DFT results

1. LaYAgGa (F-43m): r2SCAN meta-GGA lanthanum 5d density of states at the Fermi energy per eV per lanthanum atom 1.05, lanthanum 4f density of states at the Fermi energy per eV per lanthanum atom 0.066, yttrium 4d density of states at the Fermi energy per eV per yttrium atom 1.04, silver 4d density of states at the Fermi energy per eV per silver atom 0.092, gallium 4s density of states at the Fermi energy per eV per gallium atom 0.021, gallium 4p density of states at the Fermi energy per eV per gallium atom 0.14
2. La2Pt4In3Si (P-4m2): r2SCAN meta-GGA lanthanum 5d density of states at the Fermi energy per eV per lanthanum atom 0.82, lanthanum 4f density of states at the Fermi energy per eV per lanthanum atom 0.10, platinum 5d density of states at the Fermi energy per eV per platinum atom 0.27, indium 5s density of states at the Fermi energy per eV per indium atom 0.073, indium 5p density of states at the Fermi energy per eV per indium atom 0.55, silicon 3p density of states at the Fermi energy per eV per silicon atom 0.28
3. Ba2Mg3GaSn4 (P-4m2): r2SCAN meta-GGA barium 5d density of states at the Fermi energy per eV per barium atom 0.14, gallium 4s density of states at the Fermi energy per eV per gallium atom 0.20, gallium 4p density of states at the Fermi energy per eV per gallium atom 0.16, tin 5s density of states at the Fermi energy per eV per tin atom 0.055, tin 5p density of states at the Fermi energy per eV per tin atom 0.34
4. Zr3Ag (Pm-3n): r2SCAN meta-GGA zirconium 4d density of states at the Fermi energy per eV per zirconium atom 1.45, silver 4d density of states at the Fermi energy per eV per silver atom 0.11
5. Y4InSnN (Cmcm): r2SCAN meta-GGA yttrium 4d density of states at the Fermi energy per eV per yttrium atom 0.15, indium 5s density of states at the Fermi energy per eV per indium atom 0.005, indium 5p density of states at the Fermi energy per eV per indium atom 0.070, tin 5s density of states at the Fermi energy per eV per tin atom 0.004, tin 5p density of states at the Fermi energy per eV per tin atom 0.026, nitrogen 2p density of states at the Fermi energy per eV per nitrogen atom 0.007
6. Li3Cd2PtO6 (C2/m): r2SCAN meta-GGA cadmium 4d density of states at the Fermi energy per eV per cadmium atom 0.051, platinum 5d density of states at the Fermi energy per eV per platinum atom 1.45, oxygen 2p density of states at the Fermi energy per eV per oxygen atom 0.42
7. Y3CoAl (C2/m): r2SCAN meta-GGA yttrium 4d density of states at the Fermi energy per eV per yttrium atom 0.69, cobalt 3d density of states at the Fermi energy per eV per cobalt atom 0.56, aluminum 3p density of states at the Fermi energy per eV per aluminum atom 0.31
8. Sc5Hf5Sn6 (Amm2): r2SCAN meta-GGA scandium 3d density of states at the Fermi energy per eV per scandium atom 0.80, hafnium 5d density of states at the Fermi energy per eV per hafnium atom 0.61, tin 5s density of states at the Fermi energy per eV per tin atom 0.003, tin 5p density of states at the Fermi energy per eV per tin atom 0.053
9. Nb2V3W6 (C2/m): r2SCAN meta-GGA niobium 4d density of states at the Fermi energy per eV per niobium atom 0.53, vanadium 3d density of states at the Fermi energy per eV per vanadium atom 0.75, tungsten 5d density of states at the Fermi energy per eV per tungsten atom 0.32
10. Sr2AlSnS5 (Cmc21): r2SCAN meta-GGA strontium 4d density of states at the Fermi energy per eV per strontium atom 0.077, aluminum 3p density of states at the Fermi energy per eV per aluminum atom 0.031, tin 5s density of states at the Fermi energy per eV per tin atom 0.87, tin 5p density of states at the Fermi energy per eV per tin atom 0.11, sulfur 3p density of states at the Fermi energy per eV per sulfur atom 0.28
11. La3CuZn2 (Cmmm): r2SCAN meta-GGA lanthanum 5d density of states at the Fermi energy per eV per lanthanum atom 1.33, lanthanum 4f density of states at the Fermi energy per eV per lanthanum atom 0.11, copper 3d density of states at the Fermi energy per eV per copper atom 0.18, zinc 3d density of states at the Fermi energy per eV per zinc atom 0.020
12. Ni2PtSb6 (P-31m): r2SCAN meta-GGA nickel 3d density of states at the Fermi energy per eV per nickel atom 0.30, platinum 5d density of states at the Fermi energy per eV per platinum atom 0.13, antimony 5s density of states at the Fermi energy per eV per antimony atom 0.061, antimony 5p density of states at the Fermi energy per eV per antimony atom 0.21
13. Mg6InSn12 (R-3): r2SCAN meta-GGA indium 5s density of states at the Fermi energy per eV per indium atom 0.13, indium 5p density of states at the Fermi energy per eV per indium atom 0.29, tin 5s density of states at the Fermi energy per eV per tin atom 0.087, tin 5p density of states at the Fermi energy per eV per tin atom 0.49
14. Y11Zn4Al9 (Cmmm): r2SCAN meta-GGA yttrium 4d density of states at the Fermi energy per eV per yttrium atom 0.77, zinc 3d density of states at the Fermi energy per eV per zinc atom 0.019, aluminum 3p density of states at the Fermi energy per eV per aluminum atom 0.22
15. Ca3Ta3MoN8 (R-3m): r2SCAN meta-GGA calcium 3d density of states at the Fermi energy per eV per calcium atom 0.14, tantalum 5d density of states at the Fermi energy per eV per tantalum atom 0.38, molybdenum 4d density of states at the Fermi energy per eV per molybdenum atom 1.14, nitrogen 2p density of states at the Fermi energy per eV per nitrogen atom 0.099
16. LaNi3 (R-3m): r2SCAN meta-GGA lanthanum 5d density of states at the Fermi energy per eV per lanthanum atom 0.54, lanthanum 4f density of states at the Fermi energy per eV per lanthanum atom 0.048, nickel 3d density of states at the Fermi energy per eV per nickel atom 0.79
17. SrFe5P3 (Cmcm): r2SCAN meta-GGA strontium 4d density of states at the Fermi energy per eV per strontium atom 0.20, iron 3d density of states at the Fermi energy per eV per iron atom 0.63, phosphorus 3p density of states at the Fermi energy per eV per phosphorus atom 0.27
18. orthorhombic perovskite CaRuO3: r2SCAN meta-GGA calcium 3d density of states at the Fermi energy per eV per calcium atom 0.032, ruthenium 4d density of states at the Fermi energy per eV per ruthenium atom 1.25, oxygen 2p density of states at the Fermi energy per eV per oxygen atom 0.17
19. YRh2Zn (Fm-3m): r2SCAN meta-GGA yttrium 4d density of states at the Fermi energy per eV per yttrium atom 0.38, rhodium 4d density of states at the Fermi energy per eV per rhodium atom 0.57, zinc 3d density of states at the Fermi energy per eV per zinc atom 0.007
20. ZrRhPtCu (Pmmm): r2SCAN meta-GGA zirconium 4d density of states at the Fermi energy per eV per zirconium atom 0.29, rhodium 4d density of states at the Fermi energy per eV per rhodium atom 0.067, platinum 5d density of states at the Fermi energy per eV per platinum atom 0.058, copper 3d density of states at the Fermi energy per eV per copper atom 0.084
21. Sr3In4Ge4 (Immm): r2SCAN meta-GGA strontium 4d density of states at the Fermi energy per eV per strontium atom 0.20, indium 5s density of states at the Fermi energy per eV per indium atom 0.13, indium 5p density of states at the Fermi energy per eV per indium atom 0.22, germanium 4s density of states at the Fermi energy per eV per germanium atom 0.082, germanium 4p density of states at the Fermi energy per eV per germanium atom 0.20
22. Mg5Au2Ge (Pbam): r2SCAN meta-GGA gold 5d density of states at the Fermi energy per eV per gold atom 0.034, germanium 4s density of states at the Fermi energy per eV per germanium atom 0.031, germanium 4p density of states at the Fermi energy per eV per germanium atom 0.55
23. CaAg4As2 (R-3m): r2SCAN meta-GGA calcium 3d density of states at the Fermi energy per eV per calcium atom 0.11, silver 4d density of states at the Fermi energy per eV per silver atom 0.016, arsenic 4s density of states at the Fermi energy per eV per arsenic atom 0.003, arsenic 4p density of states at the Fermi energy per eV per arsenic atom 0.13
24. YFe12B6 (R-3m): r2SCAN meta-GGA yttrium 4d density of states at the Fermi energy per eV per yttrium atom 0.48, iron 3d density of states at the Fermi energy per eV per iron atom 0.68, boron 2p density of states at the Fermi energy per eV per boron atom 0.21